amorphous oxide with a metal composition of In:Ga:Zn = 3:2:1, O atom (bonded to 1 In, 1 Ga and 2 Zn; 3.33 Å from the defect) at an O vacancy with one H 6.8 Å away (charge +1; as H on metal; the missing O was bonded to 2 In, 1 Ga and 1 Zn; the metals nearest to the vacant site are Zn at 1.9 Å, In at 1.9 Å, Ga at 2.3 Å, In at 2.5 Å and In at 3.4 Å) by r2SCAN meta-GGA (remark: such values missed their lab check; a learned potential made the glass; includes a lasting rearrangement of the glass) => C_Q (e²qQ/h) of ¹⁷O 2.02 MHz, asymmetry parameter of the nuclear quadrupole interaction 0.34
chlorine-passivated Si(100)-2×1 surface with one chlorine atom on each dimer atom, etch step (*O)2(*SiCl)SiCl → the surface without it + SiCl2(g) (SiCl2 leaving, with its neighbour's Cl; O inserted in two of its back bonds), computational cell spanning 1.18 nm² in the surface plane by rev-vdW-DF2//r2SCAN+rVV10 (remark: r2SCAN+rVV10 missed its lab check on barriers; a spin crossing wasn't calculated; for the first to leave a perfect terrace; its electronic state is in doubt; other bonds change too; the products lie above the transition state; the saddle covers only part of the step) => activation energy barrier 2.56 eV
OH-terminated m-HfO2(-111) (terminal OH: 2.3 nm⁻², bridging OH: 2.3 nm⁻²), surface Hf atom (bonded to 6 O, and to Cl of the adsorbate; 1.6 Å below the adsorbate-free surface's top heavy atom) beside intact adsorbed HfCp2Cl2, adsorption density 0.76 nm⁻² by r2SCAN ΔSCF on r2SCAN+rVV10 geometries (remark: its lab check passed, but had no case like this; its calibration, in a metal, may not carry over; less sure for a transition metal in a compound) => Hf 4f7/2 binding energy (referenced to the vacuum level of the adsorbate-free surface, calibrated to one measured line) 21.47 eV
acidic Si–O hydrolysis (cluster: Si(CH3)3-OH, model for: low-k SiCOH, etchant: aq. H3O⁺), 1 M etchant, +3 explicit H2O, direct reaction, no adduct formed by B3LYP-D4/C-PCM (remark: this method missed its lab check; a lower path may exist; probably too high, as the hydronium must stay beside the bond) => Gibbs energy change at 25 °C on going from the structure at the foot of the ωB97M-V barrier to the one at its top 74.0 kJ/mol
wurtzite CdS (P63mc) with Cl on 2.78% of the S sites (5.5×10²⁰ cm⁻³), periodic array of neutral dopants, at the undoped r2SCAN+rVV10 lattice, no spin-orbit coupling by HSE06 on r2SCAN geometries (remark: not checked against measurements) => Fermi velocity relative to that of the undoped band, corrected for supercell zone folding 1, spectral weight retained by the unfolded band at EF 98 %, relative Cl weight in the band's Fermi-surface states 1.4 %, fraction of the band on the replaced host atom prior to doping, at the Fermi surface 1.5 %
reaction Ir(acac)(CO)2* → Ir(CH3C(O)CC(CH3)O)(CO)2* + H* on Ir(211) precovered with 7.7 CO per nm², 1.82 nm² cell, acac: acetylacetonate by harmonic transition-state theory on optB88-vdW//rev-vdW-DF2 (remark: the same calculation in rev-vdW-DF2 missed its lab check on clean surfaces' barriers; the barrier may be far too high, as the path may not begin at the reactant's lowest pose; may be too fast, as any rise to the separated fragments isn't counted) => log10 of the probability of reaction per impinging gas molecule at 300 °C, provided the layer does not block it 0.0
elementary step SiHCl3(ads) → SiHCl2(ads) + Cl(ads) on CsCl-structured RuSi(110) terminated by both Ru and Si, at Ru precoverage of 16.5 nm⁻², 0.97 nm² of surface per periodic cell by rev-vdW-DF2 (remark: this method missed its lab check on clean surfaces' barriers; the program warned about an electronic state; the saddle is mainly another motion than the bond's breaking; the clean surface's value is doubtful; further bonds break past the saddle) => ΔETS relative to the clean surface (gas-phase reference for both) -0.84 eV
bare Co(0001) surface, ordered monolayer of the alcohol C12H26O (R-OH → RO* + ½ H2, R = dodecyl), areal density 5.44 nm⁻², 2-molecule supercell by rev-vdW-DF2 (remark: this kind of calculation missed its lab check; such tilts were far too large) => tail tilt ⟨θ⟩ from the surface normal 23 deg